Computed values

O vacancy close to the Si(001)/Si4O5N2 interface (distance to interface 1 = 2.8 Å, in a-Si4O5N2, Si coordination number 2) was studied in DFT-HSE06 (remark: one site in one model), where its total spin magnetic moment (q = 0) equals 0.00 Bohr magnetons and its shortest Si–Si internuclear distance across the vacancy with defect charge q = 0 equals 3.11 Å.
Within r2SCAN+rVV10, substitutional Sc on the Al site with a paired N vacancy at the 180° domain boundary on the (21-30) plane in wurtzite AlN (IDB* domain wall, kink-to-kink distance 2½ cells, step carried by the kinks already present, charge +1, two-site defect at (0.333, 0.667, 0) and (-0.333, 0.333, 0) of the nonpolar parent unit cell, planar defect density of 1 per 82 Å² of wall) is found to have a shortest scandium bond at the most stable domain-wall position of 2.00 Å, a Sc Bader charge at the energetically favored wall site of 1.80 e, a distance from Sc to its nearest bonded neighbour in the preferred domain of 2.01 Å and a Bader charge of Sc in its preferred domain of 1.80 e.
Within r2SCAN+rVV10, an antiparallel bilayer of CdI2-type ZnCl2 on H-MoTe2 in AbA CbA stacking (sites lettered from the bottom, anions in capitals, strained to a common lattice) (remark: not checked against measurements) is found to have a total energy relative to the AbA BaC configuration of 7.90 meV per unit cell, a distance from the top atomic plane of the lower layer to the bottom atomic plane of the upper layer of 3.466 Å, an electrostatic potential jump from the vacuum below to the vacuum above of 143.2 mV, an interlayer shear frequency ω_S in the rigid-layer model of 13.0 1/cm, an interlayer breathing frequency ω_LB in the rigid-layer model of 29.0 1/cm and an interlayer charge transfer (electrons moved from the lower to the upper layer) of -3.05 ×10¹² cm⁻².
Within TASK on r2SCAN+rVV10 geometries, ferroelectric t-PbTiO3(001) (P4mm) between (001)-oriented iridium plates with no voltage across them (17 cation planes thick, ending in TiO2, fcc Ir strained to fit the film, abrupt single-domain model) (remark: not checked against measurements; carriers spilled into the film in r2SCAN+rVV10, so barriers and fields reflect a pinned band edge, not the interface) is found to have an out-of-plane internal field E_int in the film (positive if parallel to the polarization) of -3.3 MV/cm.